r2SCAN+rVV10 gives orthorhombic KPdH2 (space group Cmcm) an E_f of -0.21 eV atom⁻¹.
HSE gives trigonal Mg2Ga3AlN4 (space group P3m1) an E_f of -0.68 eV atom⁻¹.
r²SCAN gives rhombohedral Ni4Sn3P9 (space group R3) an E_f of -0.25 eV atom⁻¹.
r²SCAN predicts that hexagonal BaCa2Cu6Zn9 (space group P6/mmm) has an E_f of -0.19 eV atom⁻¹.
r²SCAN predicts that cubic Th3TlC (space group Pm-3m) has an E_f of -0.31 eV atom⁻¹.
GGA-PBEsol predicts that hexagonal Sr6PdCd2 (space group P-62m) has an E_f of -0.27 eV atom⁻¹.
r²SCAN gives tetragonal CaRh2P2 (space group I4/mmm) an E_f of -1.06 eV atom⁻¹.
r²SCAN predicts that Li2ScCd (space group Fm-3m) has an E_f of -0.07 eV atom⁻¹.
r2SCAN+rVV10 predicts that RbLi3TiSe4 (space group P-43m) has an E_f of -1.37 eV atom⁻¹.
r2SCAN+rVV10 predicts that rhombohedral Ag3SbSe3 (space group R3c) has an E_f of -0.16 eV atom⁻¹.
r²SCAN gives LiAuSn (space group Pnma) an E_f of -0.32 eV atom⁻¹.
r²SCAN predicts that rhombohedral TcRh3 (space group R-3m) has an E_f of -0.08 eV atom⁻¹.
r²SCAN gives rhombohedral NaSbTe2 (space group R-3m) an E_f of -0.54 eV atom⁻¹.
r2SCAN+rVV10 gives monoclinic AgBi(IO3)4 (space group Cc) an E_f of -0.53 eV atom⁻¹.
r²SCAN gives orthorhombic BaPdBi2 (space group Cmcm) an E_f of -0.75 eV atom⁻¹.
r2SCAN+rVV10 predicts that cubic Cs4Te (space group Pm-3m) has an E_f of -0.62 eV atom⁻¹.